Task: estimate the HSE06 ΔSCF on r2SCAN+rVV10 geometries result for a Te atom (bonded to 2 C) of gaseous diisopropyltellurium (Te(iPr)2) (free molecule) (remark: its lab check passed, but lacked some of these elements).
Answer: core-level Te 3d5/2 binding-energy shift (relative to Te bonded to 2 C in gaseous TeEt2) -0.32 eV